compound; symmetry; case; functional; remark; result
F6GaSc; R-3, rhombohedral; -; SevenNet-l3i5 (machine-learned potential); -; lowest optical phonon at the zone centre (negative if imaginary) 78.46 cm⁻¹
O3-lithium chromium oxide; -; uniaxial [0001] strain of +1.6%; MACE-MPA-0 (machine-learned potential); not the ground state; lowest optical phonon at the zone centre (negative if imaginary) 141.2 cm⁻¹
Hf2PtNiSi4; Pm; -1.5% biaxial strain in the (001) plane; r2SCAN; -; "lattice constant a 5.128 Å; lattice constant b 3.864 Å; lattice constant c 5.871 Å; density 10.33 g/cm³; mean distance to the nearest neighbour 2.496 Å; shortest distance from Hf to its first shell of neighbours 2.660 Å"
C7H9NO2Se; P1; +1.2% uniaxial strain along [001]; HSEsol; -; calculated smallest direct gap 5.165 eV
Ba2IrO4; I4/mmm, tetragonal; -; OFR2; -; density of states within about 0.2 eV of the Fermi level 0.539 states/eV per atom
Ge2IrY; Cmcm, orthorhombic; at 6 gigapascals; HSE06; -; calculated band gap 0.00 eV
BaFe2Ga5; Immm, orthorhombic; -; HSE06; -; calculated band gap 0.00 eV
CrLi2NaO4; I-42m, tetragonal; at 2.5 gigapascals; HSE06; -; magnetic moment 0.12 μB/atom
AcInOSe2; P4/nmm, tetragonal; -; HSE06; -; volume 24.3 Å³/atom
O8Se3Te; Pm, monoclinic; uniaxial strain ∥ [010]: +2%, transverse dimensions constant; HSE06+BSE; -; median energy of the optical transitions 6.408 eV
Fe3Ni8Rh; C2/m, monoclinic; -; LDA; -; "density of states within about 0.4 eV of the Fermi level 1.023 states/eV per atom; spin polarisation near the Fermi level -41.60 %; largest spin moment on one atom 2.762 μB"
full-Heusler Co2GaMn; -; (001) biaxial strain, ε = +3.6%; PBEsol; -; "density 8.727 g/cm³; mean distance to the nearest neighbour 2.469 Å; shortest distance from Mn to its first shell of neighbours 2.469 Å; longest distance from Mn to its first shell of neighbours 2.469 Å; strain normal to the (001) plane -3.945 %"